Simulation summary

LDA on r²SCAN+rVV10 geometries gives a shorted capacitor of polar (Pca21) Hf0.5Zr0.5O2 (111) between Ru(0001) electrodes (6 cation planes thick, ordered alloy, at +2% biaxial strain, hcp Ru strained to fit the film, abrupt single-domain model, polarization counted from cubic fluorite) (remark: not checked against measurements) a through-thickness electric field in the film (positive along P, negative against it) of 1.1 MV/cm.
PBEsol on r²SCAN+rVV10 geometries predicts that a shorted capacitor of tetragonal (P4mm) PbTiO3 (001) between SrO-ended SrRuO3(001) electrodes (17 cation planes thick, ending in TiO2, cubic perovskite SrRuO3 strained to fit the film, abrupt single-domain model) (remark: not checked against measurements; sensitive to spin; carriers spilled into the film in r2SCAN+rVV10, so barriers and fields reflect a pinned band edge, not the interface) has a through-thickness electric field in the film (positive along P, negative against it) of -4.0 MV/cm.
r²SCAN+rVV10 predicts that a metal–ferroelectric–metal stack (P4mm KNbO$_{3}$ (001) film, VN (001) electrodes, short-circuited) (17 cation planes thick, ending in KO, rock-salt VN strained to fit the film, abrupt single-domain model, polarity named as it started) (remark: not checked against measurements; the film lost most of its polarization as it relaxed; carriers spilled into the film in r2SCAN+rVV10, so barriers and fields reflect a pinned band edge, not the interface; rough, as the potential in the film isn't linear) has a through-thickness electric field in the film (positive along P, negative against it) of -0.1 MV/cm.
TASK on r²SCAN+rVV10 geometries predicts that a tetragonal BaTiO$_{3}$(001) film (space group P4mm) between two short-circuited SrO-terminated SrRuO$_{3}$(001) electrodes (monodomain ferroelectric of 21 cation planes with TiO$_{2}$ terminations, cubic-perovskite-type SrRuO$_{3}$ epitaxially strained to it, atomically sharp interfaces) (remark: not checked against measurements) has a through-thickness electric field in the film (positive along P, negative against it) of -2.4 MV/cm.
RPBE on r²SCAN+rVV10 geometries predicts that a short-circuited CoSi$_{2}$(001)/HfO$_{2}$(001)/CoSi$_{2}$(001) capacitor with a ferroelectric Pca2_1 film and Si-terminated electrodes (8 cation planes in the film, lattice mismatch taken up by straining the CaF2-type CoSi$_{2}$, sharp-interface monodomain model, polarization relative to the cubic fluorite parent) (remark: not checked against measurements; the electrode is strained by up to 5.6%) has a through-thickness electric field in the film (positive along P, negative against it) of -0.6 MV/cm.
LDA on r²SCAN+rVV10 geometries gives a wurtzite GaN(0001) capacitor with Zr-terminated ZrB$_{2}$(0001) electrodes under short-circuit boundary conditions (8 cation planes in the film, lattice mismatch taken up by straining the AlB$_{2}$-type ZrB$_{2}$, sharp-interface monodomain model) (remark: not checked against measurements; carriers spilled into the film in r2SCAN+rVV10, so barriers and fields reflect a pinned band edge, not the interface) a through-thickness electric field in the film (positive along P, negative against it) of 7.7 MV/cm.
PBEsol in Quantum ESPRESSO on r²SCAN+rVV10 geometries gives a shorted capacitor of wurtzite AlN (0001) between Re(0001) electrodes (8 cation planes thick, hcp Re strained to fit the film, abrupt single-domain model) (remark: not checked against measurements) a through-thickness electric field in the film (positive along P, negative against it) of 1.6 MV/cm.
RPBE on r²SCAN+rVV10 geometries predicts that a shorted capacitor of wurtzite Al0.75Y0.25N (0001) between Nb-ended NbN(111) electrodes (8 cation planes thick, ordered alloy with zigzag chains of the rarer cation, rock-salt NbN strained to fit the film, abrupt single-domain model) (remark: not checked against measurements; the electrode is strained by up to 7.4%; an electrode reconstructed) has a through-thickness electric field in the film (positive along P, negative against it) of 1.6 MV/cm.
LDA on r²SCAN+rVV10 geometries gives an MFM capacitor at 0 V (ferroelectric: tetragonal P4mm BaTiO$_{3}$ (001), both electrodes: Pd (001)) (16 cation planes thick, ending in TiO2 below and BaO above, fcc Pd strained to fit the film, abrupt single-domain model, polarized toward the top interface) (remark: not checked against measurements) a through-thickness electric field in the film (positive along P, negative against it) of 0.4 MV/cm.
TASK on r²SCAN+rVV10 geometries predicts that a shorted capacitor of polar (Pca21) ZrO2 (001) between W(110) electrodes (8 cation planes thick, bcc W strained to fit the film, abrupt single-domain model, polarization counted from cubic fluorite) (remark: not checked against measurements) has a through-thickness electric field in the film (positive along P, negative against it) of 0.9 MV/cm.
PBEsol on r²SCAN+rVV10 geometries gives a metal–ferroelectric–metal stack (P4mm BaTiO$_{3}$ (001) film, TiC (001) electrodes, short-circuited) (16 cation planes thick, ending in TiO2 below and BaO above, rock-salt TiC strained to fit the film, abrupt single-domain model, polarized away from the top interface) (remark: not checked against measurements; the electrode is strained by up to 8.2%; sensitive to the k-mesh; carriers spilled into the film in r2SCAN+rVV10, so barriers and fields reflect a pinned band edge, not the interface) a through-thickness electric field in the film (positive along P, negative against it) of 0.0 MV/cm.
LDA on r²SCAN+rVV10 geometries predicts that an MFM capacitor at 0 V (ferroelectric: tetragonal P4mm PbTiO$_{3}$ (001), both electrodes: Pt (001)) (17 cation planes thick, ending in TiO2, fcc Pt strained to fit the film, abrupt single-domain model, with Nb in place of all the outermost cations at its top interface, polarized toward the top interface) (remark: not checked against measurements) has a through-thickness electric field in the film (positive along P, negative against it) of -0.6 MV/cm.
RPBE on r²SCAN+rVV10 geometries predicts that a shorted capacitor of wurtzite Al0.67Sc0.33N (0001) between Ti-ended TiN(111) electrodes (8 cation planes thick, ordered alloy with zigzag chains of the rarer cation, rock-salt TiN strained to fit the film, abrupt single-domain model, with 1/3 N removed for each outermost cation at its top interface, polarized toward the top interface) (remark: not checked against measurements; the electrode is strained by up to 5.6%) has a through-thickness electric field in the film (positive along P, negative against it) of -0.2 MV/cm.
RPBE on r²SCAN+rVV10 geometries gives a shorted capacitor of wurtzite Al0.75Sc0.25N (0001) between B-ended TiB2(0001) electrodes (8 cation planes thick, ordered alloy with zigzag chains of the rarer cation, AlB2-type TiB2 strained to fit the film, abrupt single-domain model) (remark: not checked against measurements; the electrode is strained by up to 6.8%) a through-thickness electric field in the film (positive along P, negative against it) of 7.0 MV/cm.
PBEsol on r²SCAN+rVV10 geometries gives a TaN(001)/Pca2_1-HfO$_{2}$(001)/TaN(001) capacitor under short-circuit boundary conditions (monodomain film of 8 cation layers, rocksalt TaN electrodes strained to the film lattice, sharp interfaces, P relative to cubic fluorite) (remark: not checked against measurements; the electrode is strained by up to 6.4%; an electrode reconstructed) a through-thickness electric field in the film (positive along P, negative against it) of -3.9 MV/cm.
RPBE on r²SCAN+rVV10 geometries predicts that a tetragonal BaTiO$_{3}$(001) film (space group P4mm) between two short-circuited SrO-terminated SrIrO$_{3}$(001) electrodes (monodomain ferroelectric of 17 cation planes with TiO$_{2}$ terminations, cubic-perovskite-type SrIrO$_{3}$ epitaxially strained to it, atomically sharp interfaces) (remark: not checked against measurements; a band edge may be pinned at the Fermi level) has a through-thickness electric field in the film (positive along P, negative against it) of -1.8 MV/cm.
TASK on r²SCAN+rVV10 geometries predicts that a shorted capacitor of wurtzite Al0.67Sc0.33N (0001) between Pt(111) electrodes (8 cation planes thick, ordered alloy with zigzag chains of the rarer cation, fcc Pt strained to fit the film, abrupt single-domain model, with 1/3 H added for each outermost cation at its top interface, polarized toward the top interface) (remark: not checked against measurements) has a through-thickness electric field in the film (positive along P, negative against it) of 1.6 MV/cm.
LDA on r²SCAN+rVV10 geometries predicts that the Re(0001)/w-GaN(0001)/Re(0001) junction in short circuit (8 cation planes thick, hcp Re strained to fit the film, abrupt single-domain model) (remark: not checked against measurements; a band edge may be pinned at the Fermi level) has a through-thickness electric field in the film (positive along P, negative against it) of 4.8 MV/cm.
r²SCAN+rVV10 gives a shorted capacitor of polar (Pca21) Hf0.5Zr0.5O2 (001) between Mo(110) electrodes (8 cation planes thick, ordered alloy, bcc Mo strained to fit the film, abrupt single-domain model, polarization counted from cubic fluorite, with 1/2 F added for each outermost cation at its top interface, polarized toward the top interface) (remark: not checked against measurements) a through-thickness electric field in the film (positive along P, negative against it) of 0.5 MV/cm.
RPBE on r²SCAN+rVV10 geometries gives a w-AlN(0001) parallel-plate capacitor (NiSi$_{2}$(110) plates, shorted, V = 0) (single-domain ferroelectric 8 cation planes thick, misfit taken up by straining fluorite-type NiSi$_{2}$, abrupt interfaces) (remark: not checked against measurements; an electrode reconstructed) a through-thickness electric field in the film (positive along P, negative against it) of 3.6 MV/cm.
r²SCAN+rVV10 predicts that a shorted capacitor of wurtzite ZnO (0001) between Rh(111) electrodes (8 cation planes thick, fcc Rh strained to fit the film, abrupt single-domain model) (remark: not checked against measurements; carriers spilled into the film in r2SCAN+rVV10, so barriers and fields reflect a pinned band edge, not the interface) has a through-thickness electric field in the film (positive along P, negative against it) of 3.8 MV/cm.
PBEsol on r²SCAN+rVV10 geometries predicts that a short-circuited WSi$_{2}$(001)/HfO$_{2}$(001)/WSi$_{2}$(001) capacitor with a ferroelectric Pca2_1 film and Si-terminated electrodes (8 cation planes thick, tetragonal WSi2 strained to fit the film, abrupt single-domain model, polarization counted from cubic fluorite) (remark: not checked against measurements) has a through-thickness electric field in the film (positive along P, negative against it) of 3.5 MV/cm.
PBEsol on r²SCAN+rVV10 geometries gives a shorted capacitor of wurtzite AlN (0001) between Hf-ended HfN(111) electrodes (8 cation planes thick, rock-salt HfN strained to fit the film, abrupt single-domain model) (remark: not checked against measurements) a through-thickness electric field in the film (positive along P, negative against it) of 8.8 MV/cm.
RPBE on r²SCAN+rVV10 geometries gives a shorted capacitor of tetragonal (P4mm) BaTiO3 (001) between Pt(001) electrodes (17 cation planes thick, ending in TiO2, fcc Pt strained to fit the film, abrupt single-domain model) (remark: not checked against measurements; carriers spilled into the film in r2SCAN+rVV10, so barriers and fields reflect a pinned band edge, not the interface) a through-thickness electric field in the film (positive along P, negative against it) of -1.7 MV/cm.